formula & space group & system & method & remark & result \\
\hline
zinc-blende GaP & F-43m & Mg on Ga's site next to O on P's site, charge -2, Cs symmetry, local vibrational mode: the 2nd highest of 4, shared by the defect's O and Mg & RPBE at r2SCAN's lattice & - & harmonic vibrational frequency (64-site supercell, single k-point) 492 cm-1 \\
SiO₂(101) (α-cristobalite, 4.9 single silanols/nm²) & - & gain peak (mostly the O-H stretch of OH bonded to Si) in the infrared difference spectrum (after less before, reacting groups only, field normal to the surface, 20 cm-1 line width) of the step O-HfBr3* + H → O-HfBr2* + HBr (earlier: HfBr4 binds at O-H and loses Br as HBr), computational cell 1.6 nm² in area & r2SCAN+rVV10 & such values missed their lab check in r2SCAN+rVV10; the product may have lower forms & vibrational frequency in the harmonic approximation 3817 cm-1 \\
clean Mo(110) surface & - & band of the twist of CH2 bonded to C and three Mo (mixed with the antisymmetric deformation of CH3 bonded to C; rock of CH3 bonded to C; one mode per cell) at the reacting site before the step Et* → CH2=CH2* + H* (earlier: Et is adsorbed alone), computational cell 1.1 nm² in area & r2SCAN+rVV10 & such values missed their lab check in r2SCAN+rVV10 & vibrational frequency in the harmonic approximation 1167 cm-1; ω_harm (D in place of H) 897 cm-1 \\
hydroxylated m-HfO₂(-111) with 2.3 terminal and 2.3 bridging OH groups per nm² & - & band of the Hf-O stretch of O bonded to three Hf and Si (one mode per cell) at the reacting site after the step O-H* + Si(nPr)Cl3 → O-Si(nPr)Cl2* + HCl, computational cell 1.3 nm² in area & rev-vdW-DF2 & such values missed their lab check in r2SCAN+rVV10; the product may have lower forms; less sure, as it couples to atoms that were held & vibrational frequency in the harmonic approximation 437 cm-1 \\
wurtzite gallium(III) nitride & P6₃mc & defect pair of a Sn dopant on a Ga site and a N interstitial, charge 0, C1 but nearly Cs symmetry, local vibrational mode: the 3rd highest of 4, in a phonon gap & HSE06 at r2SCAN's lattice & its lab check passed, but had no case like this & vibrational frequency in the harmonic approximation 527 cm-1 \\
wurtzite aluminum nitride & - & defect pair of a B dopant on an Al site and a C dopant on a N site, charge +2, Cs symmetry, local vibrational mode: the 2nd highest of 2 & PBEsol at r2SCAN's lattice & - & vibrational frequency in the harmonic approximation 1015 cm-1 \\
clean Ru(0001) surface & - & band of the scissor of CH2 bonded to C and three Ru (2 modes per cell) at the reacting site after the step ZnEt* → Zn* + Et* (earlier: ZnEt2 dissociates at its bond to Et), computational cell 1.0 nm² in area & DFT (PBEsol) & such values missed their lab check in r2SCAN+rVV10; the product may have lower forms & intensity-weighted average harmonic wavenumber 1073 cm-1 \\
Si(111), with one OH on each top Si atom & - & band of the Si-O stretch of OH bonded to Si (4 modes per cell) at the reacting site after the step O-H* + SiMe3(NMe2) → O-SiMe3* + HNMe2, 1.2 nm² cell & rev-vdW-DF2 & an idealized termination; the product may have lower forms & intensity-weighted average harmonic wavenumber 782 cm-1 \\
(0001) surface of β-Si₃N₄ bearing 6.0 NH₂ and 6.0 NH per square nanometer & - & band of the symmetric N-H stretch of NH2 bonded to Si (one mode per cell) at the reacting site before the step N-H* + N-Hf(NH2)3* → (N)2Hf(NH2)2* + NH3 (earlier: HfCl4 binds at N-H and loses Cl as HCl, then NH3 replaces the grafted group's Cl with NH2, releasing HCl (three times)), computational cell 1.5 nm² in area & DFT (PBEsol) & such values missed their lab check in r2SCAN+rVV10 & vibrational frequency in the harmonic approximation 3379 cm-1 \\
hydroxylated (0001) surface of α-Al₂O₃ at a bridging OH coverage of 15.3 nm⁻² & - & band of the O-H stretch of hydrogen-bonded OH bonded to two Al and Hf (the lower in wavenumber of 2 such; one mode per cell) at the reacting site after the step O-H* + Hf(OMe)4 → O-Hf(OMe)3* + MeOH, computational cell 1.4 nm² in area & DFT (PBEsol) & such values missed their lab check in r2SCAN+rVV10; the product may have lower forms & vibrational frequency in the harmonic approximation 3449 cm-1 \\
diamond-cubic germanium & - & defect pair of a Ga substitutional and F in an interstitial position, at the measured lattice, charge 0, C1 but nearly Cs symmetry, local vibrational mode: the 2nd highest of 2 & DFT (PBEsol) & - & harmonic vibrational frequency (64-site supercell, single k-point) 303 cm-1 \\
zinc-blende InP & F-43m & P on In's site next to a vacancy of In, charge -1, Cs symmetry, local vibrational mode: the 9th highest of 10 found about its light atoms, mostly of atoms other than the defect's P, in a phonon gap & DFT (r2SCAN) & its lab check passed, but had no case like this; further local modes may be missing & vibrational frequency in the harmonic approximation 220 cm-1 \\